compound & symmetry & system & theory & remark & result \\
\hline
monoclinic hafnium(IV) oxide & - & titanium substitutional on hafnium complexed with a lutetium substitutional on hafnium, charge +2, spin 3/2, about C1 symmetry, nucleus: Ti with 7 O at 1.83 to 2.21 Å, part of the defect, 2.12 Å from the atom with the most spin & DD-PBE0 on HSE06 geometries & transition-metal guests' couplings missed their lab check; much of the isotropic part may be the PAW potential's error; the orbital term is left out, and may be large & ⁴⁷Ti isotropic hyperfine coupling constant 1.95 MHz \\
α-cristobalite SiO2(101) with 4.9 single silanols per nm² & - & O atom (bonded to C and Nb; one of 5 alike) of intact adsorbed Nb(OEt)5, coverage 0.61 per nm² & r2SCAN ΔSCF on r2SCAN+rVV10 geometries & not checked against measurements & core-level O 1s binding-energy shift (relative to O bonded to C and Nb in gaseous Nb(OEt)5) -0.21 eV; initial-state part of the O 1s shift (relative to O bonded to C and Nb in gaseous Nb(OEt)5) 0.33 eV \\
AlInP2 & P-4m2 & molybdenum in an interstitial position, using elemental reference phases for the atomic chemical potentials & HSE06 & a lower state may be missing; a hybrid suits this metal reservoir poorly; not checked against measurements & defect formation enthalpy with the Fermi energy at midgap 3.37 eV; most stable charge state with the Fermi level at midgap 1 e; defect formation energy ΔHD,q (q = +3, EF = EV) 1.55 eV; defect formation energy ΔHD,q (q = +2, EF = EV) 1.61 eV; defect formation energy ΔHD,q (q = +1, EF = EV) 2.24 eV; defect formation energy ΔHD,q (q = 0, EF = EV) 3.43 eV \\
carbon & Fd-3m & substitutional oxygen dopant complexed with a substitutional aluminum dopant, spin-1/2 center with charge -2 and roughly C1 symmetry & r2SCAN on HSE06 geometries & - & net spin magnetization summed over all Al sites 0.01 electrons; net spin magnetization summed over all C sites 0.89 electrons; net spin magnetization summed over all O sites 0.11 electrons \\
rutile tin(IV) oxide & P42/mnm & zinc substitutional on tin complexed with a nitrogen substitutional on oxygen, charge 0, spin 1/2, about C1 symmetry, nucleus: O with 1 N at 1.34 Å, 1 Zn at 2.15 Å and 1 Sn at 2.27 Å, part of the defect, 1.34 Å from the atom with the most spin & HSE06 & - & ¹⁷O principal hyperfine coupling constant (smallest in magnitude) 12.2 MHz; intermediate-magnitude principal value of the ¹⁷O hyperfine tensor 15.6 MHz; oxygen-17 hyperfine interaction tensor eigenvalue farthest from zero -118 MHz; core-polarization contribution to the ¹⁷O isotropic hyperfine coupling constant 35.2 MHz \\
cubic perovskite strontium titanium trioxide & - & potassium in an interstitial position & r2SCAN with HSE06 band edges + a hydrogenic model with r2SCAN's band mass & a lower state may be missing; the host's gap is unsure & charge-state transition level (+/0) referenced to the VBM 3.33 eV; charge-state transition level (+/0) under the CBM 0.00 eV \\
wurtzite AlN & P63mc & C on N's site next to Zn on Al's site, in its lowest form at each charge & DD-r2SCAN & the spin is unsure; not checked against measurements & P_min (q = 0), lowest principal value of the elastic dipole tensor Pij (P > 0 for expansion) 4.4 eV; intermediate eigenvalue of the elastic dipole tensor in charge state 0 (positive for lattice expansion) 11.8 eV; elastic dipole tensor, max. principal value (q = 0, > 0 for expansion) 14.2 eV \\
Ni(CH2CHCH2)(a) → Ni(CH2CHCH)(a) + H(a) on the Al-terminated (100) face of NiAl & - & - & rev-vdW-DF2 & this method missed its lab check & activation energy from the adsorbed reactant 0.85 eV \\
elementary step H2O(ad) → OH(ad) + H(ad) on acac-modified Rh(211) (ligand density 1.7 nm⁻²) & - & 1.78 nm² cell, acac: acetylacetonate & harmonic transition-state theory on rev-vdW-DF2 & this method missed its lab check on clean surfaces' barriers & log10 k_fwd (s⁻¹) at 200 °C 5.1; log10 k_fwd (s⁻¹) at 300 °C 6.5; log10 k_fwd (s⁻¹) at 400 °C 7.4; 300 °C reverse rate constant per site at unit coverages, log10(k/s⁻¹) 3.5 \\
Co substituting for Al at the coincidence interface of Al-terminated θ-CuAl2(001) with O-terminated α-quartz SiO2(0001) & - & substituting on the most open Al site, one solute atom per 1.08 nm², matched at 3:5 surface cells, rotated by 15°, SiO2 strained by 3.5% and -0.4% & r²SCAN & not checked against measurements; an idealized interface, with no sites tried inside the SiO2; the partner has distorted; may depend strongly on the coverage & segregation energy from substitutional solution in the CuAl2 bulk (negative when the solute is bound) 0.14 eV \\
bixbyite diindium trioxide & - & germanium substitutional on indium complexed with a carbon substitutional on oxygen, energetically preferred configuration in each charge state & DD-r2SCAN & not checked against measurements & relaxation volume of the defect with charge +3, electron chemical potential at the VBM 9.4 Å³; Ω_rel for q = +3 with EF at the conduction-band minimum 26.5 Å³; lowest (most negative or least positive) strain derivative of the formation energy among defect orientations, (001) biaxial tension, charge state +3, Fermi level at the valence band maximum -131 meV/%; maximum dE_f/dε over defect orientations for biaxial tensile strain in the (001) plane, q = +3, EF at the VBM -65 meV/%; rate of change of the formation energy with uniaxial-stress tensile strain along [110], q = +3, Fermi energy at the valence band edge, lowest value over orientations -138 meV/%; max ∂E_form/∂ε for [110] uniaxial stress, tension positive, maximum taken over orientations, charge state q = +3, εF = VBM 94 meV/% \\
HF-induced cleavage of the In-O bond in the In(OH)2(H2O)-OSn(OH)3 cluster model of an In, Ga, Zn or Sn oxide (e.g. IGZO or ITO), in aqueous solution & - & microsolvated by 3 extra waters, 1 mol/L etchant, metal binds the entering ligand first & ωB97M-V/SMD//B3LYP-D4 & this method missed its lab check; the change with temperature is unreliable; the metal has fewer neighbors than in many solids, so may react far more easily than its film; the metal may hold too few waters; ωB97M-V's barriers on metals are below measured ones; forms with a further bridge, which can be much lower, were left out & log10 of the per-bond transition state theory rate in s⁻¹ at 80 °C in 1 M etchant 5.7 \\
cubic boron monoarsenide & F-43m & silicon substitutional on boron complexed with a carbon substitutional on arsenic, charge 0, C3v symmetry, local vibrational mode: the 3rd highest of 9, mostly of atoms other than the defect's C and Si, 2-fold degenerate, in a phonon gap & r²SCAN & - & fraction of the mode's kinetic energy on a B atom 1.72 Å from the defect's C atom (largest fraction among 3 such atoms) 0.14; 2nd largest fractional contribution to the mode kinetic energy among the 3 B neighbours 1.72 Å away from the C of the defect 0.13; kinetic energy fraction of the mode localised on the 3rd largest contributor of the 3 B neighbours at 1.72 Å from the defect C 0.13; mode kinetic energy fraction on the top contributor of 5 nearby B atoms 0.05; mode kinetic energy fraction on the 2nd-largest contributor of 5 nearby B atoms 0.04; squared amplitude of the normalized mass-weighted eigenvector on a nearby B atom (3rd largest value among 5 such atoms) 0.04 \\
amorphous In-Ga oxide (In:Ga = 3:1) & - & O atom (of a hydroxyl; neighbours Ga at 2.11 Å (which has 6 O), In at 2.27 Å (6 O), In at 2.57 Å (6 O); H at 0.974 Å; 0.97 Å from the defect) at interstitial H (charge +1; as a hydroxyl; nearest metals Ga at 2.4 Å, In at 2.6 Å, In at 2.7 Å, In at 2.8 Å and In at 3.1 Å), 1 eV broadening, energy scale calibrated to ZnO's measured peak & r2SCAN with a full core hole & not checked against measurements; a learned potential made the glass & oxygen K-edge photoabsorption cross section at peak 1 of 3 1.37 Mb; σ_peak (O K-edge, 2nd of 3 peaks) 0.81 Mb; O K-edge XANES peak cross-section (peak 3 of 3) 0.46 Mb \\
third intermediate in the aqueous cleavage of the Hf-O bond of Hf(OH)2F-OHf(OH)3 (a cluster model of HfO2) by H2O2 (keeping its O-O bond) & - & 3 further explicit waters, etchant at 1 mol/L, a path on which the metal first binds the new group; at this point: with the bond whole and a new group other than water on the metal & ωB97M-V/SMD//B3LYP-D4 & - & Hf-O WBO (bond to leaving group) 0.46; intrinsic atomic orbital (IAO) charge of the departing oxygen -0.82 e \\
a-Ni36Al24N40 & - & rapid quench from the liquid, moments initialised ferromagnetically & PBEsol & some light atoms bonded to each other; its elements have begun to separate, so it may depend on the cell's size; not fully relaxed; a learned potential made the glass & mean magnitude of the local magnetic moments 0.01 Bohr magnetons; maximum on-site moment magnitude 0.44 Bohr magnetons \\
gaseous Al(tBu)3 & - & name: tris(tert-butyl)aluminium & binary-encounter-Bethe (BEB) theory on G0W0 levels//ωB97X-D3(BJ) & not checked against measurements & Maxwellian electron-impact ionization rate coefficient at Te = 2 eV 1.1e-15 m³/s; Maxwellian electron-impact ionization rate coefficient at Te = 3 eV 8.5e-15 m³/s; Maxwellian electron-impact ionization rate coefficient at Te = 5 eV 5.5e-14 m³/s; Maxwellian electron-impact ionization rate coefficient at Te = 10 eV 2.8e-13 m³/s \\
unpassivated Cr2O3(01-12) surface & - & top Cr atom (originally bonded to 5 O) carrying 2 CH3COO (the surface has 2 H on its O atoms), 1.32 nm² surface cell & r2SCAN+rVV10 & a state may be metastable & atomic charge of Cr from Bader analysis 1.85 e; summed ligand Bader charge -1.34 e; outward movement of the Cr atom 0.09 Å; shortest bond distance from the Cr atom to the surface 1.89 Å; number of bonds still linking the Cr atom to the surface 4 \\
Si dangling bond with three Si back-bonds in the near-interface region of Si(001) covered by HfO2 & - & 0.7 Å into the Si from interface 2, the lower (001) face of Si against HfO2, total charge 0, reaction: Si-H + NH3 → Si-NH2 + H2 & HSE06 + transition-state theory with a kT/h prefactor & one path at one site in one model; an end point may not be fully relaxed; more than one step, with one saddle converged; not checked against measurements & log10 of the ZPE-corrected forward rate constant in s⁻¹ at 125 °C -0.7; log10 of the ZPE-corrected forward rate constant in s⁻¹ at 400 °C 5.1 \\
corundum (aluminum(III) oxide) & - & hafnium substitutional on aluminum complexed with a carbon substitutional on oxygen, charge state +1 & r²SCAN & - & Bader atomic charge at a single O site (distance to defect centre: 3.6 Å) -1.68 e; mean QTAIM charge q(O) of 2 atoms 3.7 Å from the centre of the defect -1.67 e; Bader atomic charge at a single O site (distance to defect centre: 4.3 Å) -1.67 e; Bader atomic charge at a single O site (distance to defect centre: 4.6 Å) -1.67 e; Bader atomic charge at a single O site (distance to defect centre: 5.4 Å) -1.67 e \\
amorphous multicomponent oxide with In, Ga and Zn cations in a mole ratio of 1:4:1 & - & O atom (bonded to 2 Ga and 1 Zn; 3.63 Å from the defect) at interstitial H (charge +1; as a hydroxyl; nearest metals Ga at 2.5 Å, Ga at 2.6 Å, Ga at 2.6 Å, Ga at 3.1 Å and Ga at 3.2 Å) & r²SCAN & such values missed their lab check; a learned potential made the glass & ¹⁷O C_Q 5.54 MHz; asymmetry ηQ of the quadrupole coupling tensor 0.51 \\
Be/Si co-doped rocksalt GaN with 16.7% Be and 16.7% Si on the cation sites & - & zero stress, one Ga32Be8Si8N48 special quasirandom structure (SQS) & r²SCAN & the same calculation in r2SCAN+rVV10 missed its lab check & energy referenced to the wurtzite polymorph 918.1 meV per formula unit \\
zinc blende gallium monoarsenide & F-43m & missing arsenic atom complexed with a zinc substitutional on gallium, M_tot = 1 μ_B at q = -1, M_tot = 0 μ_B at q = -2 & DD-r2SCAN & one charge is never the lowest (negative U); such values missed their lab check & Franck–Condon energy EFC in final charge state -1, from the ground-state geometry of initial charge state -2 0.42 eV; Franck–Condon energy EFC in final charge state -2, from the ground-state geometry of initial charge state -1 0.51 eV \\
Si40C44H60 model of a-SiC:H at 42 at% H & - & reaction Si-Si + H2S → Si-SH + H-Si of one molecule with one Si-Si bond, at one 2.39 Å bond picked for a low product, with the attacked Si bonded to 2 C and 2 Si, and the leaving Si to 1 H, 2 C and 1 Si at angles of 98°, 116° and 116° to the bond, in the product & r2SCAN+rVV10 & the glass is a bond-switching model & distance between the attacked and leaving Si atoms 3.61 Å; distance from the molecule-derived S to the attacked Si site 2.17 Å; distance between the S of the molecule and the transferred H 2.56 Å; distance between the leaving Si and the transferred H 1.47 Å \\
diamond cubic elemental silicon & Fd-3m & nitrogen in an interstitial position complexed with a substitutional arsenic dopant, M_tot = 0 μ_B at q = +2, M_tot = 1 μ_B at q = +1 & DD-r2SCAN & one charge is never the lowest (negative U); the pair isn't bound at some charges & charge-state transition level (2+/+) referenced to the VBM 0.15 eV; charge-state transition level (2+/+) under the CBM 1.00 eV \\
zinc blende indium monophosphide & F-43m & phosphorus-on-indium antisite defect complexed with a phosphorus-on-indium antisite defect, charge 0, atom: P with 4 P at 2.25 to 2.82 Å, part of the defect & r²SCAN & - & ground-state Bader charge of P 0.09 e; defect-induced change in the Bader charge on phosphorus 0.91 e \\
Si30C10O55H30 supercell representing OSG (SiCOH) with 1 terminal methyl per 3 Si & - & reaction Si-O + HBr → Si-Br + H-O of one molecule with one Si-O bond, attack on Si bonded to 3 O and 1 C, cleaving one typical 1.63 Å bond to O that bridges 2 Si at 144° & r2SCAN+rVV10 & barely checked against measurements; the glass is a bond-switching model; probably about 0.2 eV too low, to judge by coupled cluster on molecules; the attacked bond doesn't fully break; a higher saddle may lie on the way & energy of the transition state with respect to the separated reactants (free molecule and glass) 1.51 eV; transition-state energy above the molecule's lowest state beside the bond 1.51 eV \\
hydroxylated wz-ZnO(0001) (5.6 μ-OH nm⁻²) & - & F atom (bonded to Zn of the surface) of intact adsorbed ClF3, surface coverage 0.92 nm⁻² & HSE06 ΔSCF on r2SCAN+rVV10 geometries & its lab check passed, but had no case like this; the slab has an unscreened polarization field; partly dissociated, with a bond stretched by over 18%; the slab's own field lowers the top's lines by roughly 0.2 eV against the substrate's; at best metastable, as a reacted form is lower; a bond of the surface opens & F 1s BE (vs. E_vac of the adsorbate-free surface, one-point calibration to experiment) 686.79 eV \\
CH3CH(CH3)OH* → CH3CH(CH3)O* + H* on Ir(111) with 2.5 Me-amd per nm² & - & 1.61 nm² cell, Me-amd: N,N'-dimethylacetamidinate & rev-vdW-DF2 & this method missed its lab check on clean surfaces' barriers & activation energy from the adsorbed reactant 0.69 eV \\
RuSi & Pm-3m & Zn migration by the vacancy mechanism, on Ru's site, paired with a vacancy of Ru & PBEsol on r2SCAN geometries & the same calculation in r2SCAN missed its lab check; an upper bound & activation energy for diffusion with a frozen-in vacancy concentration 3.55 eV \\
bare W(110) surface & - & C atom (in CO; bonded to O, and to 4 W of the surface) of the adsorbed product of the step CCTBA → CO* + C11H10Co2O5* (CCTBA dissociates at its Co-C bond), surface coverage 0.88 nm⁻² & PBEsol ΔSCF on r2SCAN+rVV10 geometries & its lab check passed, but had no case like this; the product may have lower forms & C 1s BE (vs. EF, one-point calibration to experiment) 284.92 eV \\
an α-In2Se3-type monolayer of AlInSe2Te (Se-Al-Te-In-Se from the bottom) & - & the polar form is the one with its fourfold metal below, in the reversed form with its fourfold metal above, on the polar form's lattice & PBEsol & not checked against measurements; the polar form is unstable & vacuum-to-vacuum electrostatic potential step (top minus bottom) 1.185 V \\